crystal; space group; system; theory; result
MgO; Fm-3m; N on O's site next to interstitial H, charge +1, spin 1/2, about Cs symmetry; DFT-HSE06; "total net spin on hydrogen atoms 0.04 electrons; total net spin on magnesium atoms 0.02 electrons; total net spin on nitrogen atoms 0.69 electrons; total net spin on oxygen atoms 0.25 electrons"
HfZrO4; Pc; W on Hf's site next to interstitial H, polar orthorhombic phase, Hf and Zr in alternate (001) planes, charge -1, spin 1, about C1 symmetry; DD-PBE0 on HSE06 geometries; "total net spin on hydrogen atoms 0.07 electrons; total net spin on hafnium atoms 0.03 electrons; total net spin on oxygen atoms 0.40 electrons; total net spin on tungsten atoms 1.44 electrons; total net spin on zirconium atoms 0.06 electrons"
HfSiO4; I41/amd; Ti on Hf's site next to interstitial H, charge 0, spin 1/2, about C1 symmetry; PBEsol on HSE06 geometries; "total net spin on hydrogen atoms 0.01 electrons; total net spin on hafnium atoms 0.01 electrons; total net spin on oxygen atoms 0.08 electrons; total net spin on silicon atoms 0.01 electrons; total net spin on titanium atoms 0.89 electrons"